DFT results

When an O atom (neighbours Ga at 1.74 Å (which has 3 O), Zn at 1.95 Å (4 O), Zn at 2.00 Å (4 O); 3.03 Å from the defect) at an O vacancy (charge +2; the missing O was bonded to 1 In, 1 Ga and 1 Zn; nearest metals Zn at 2.2 Å, Ga at 2.5 Å, In at 2.7 Å, Ga at 3.2 Å and In at 3.4 Å) in a-InGaZnO4 obtained at a quenching rate of 3 K ps⁻¹ (spectral broadening 1 eV, measured ZnO peak used as the energy calibration standard) is calculated with r2SCAN with a full core hole (remark: not checked against measurements; a learned potential made the glass), the peak cross-section of the O K-edge absorption (1st of 4 peaks) is 0.83 Mb, the peak cross-section of the O K-edge absorption (2nd of 4 peaks) is 0.82 Mb, the peak cross-section of the O K-edge absorption (3rd of 4 peaks) is 0.84 Mb and the peak cross-section of the O K-edge absorption (4th of 4 peaks) is 0.56 Mb.